At the DFT (PBEsol) level, ordered AlAs0.4Sb0.6 in Imm2 shows a hole effective mass (harmonic mean over directions) of 0.324 m₀, a Voigt–Reuss–Hill shear modulus of 32.49 GPa, an E_VRH of 82.55 GPa, a Poisson's ratio νH in the Hill approximation of 0.270 and a Vickers hardness (empirical model) of 4.907 GPa.

According to hybrid DFT (HSE06), AlNb2Mo3 in Cmmm has an enthalpy of formation of -0.09 eV/atom.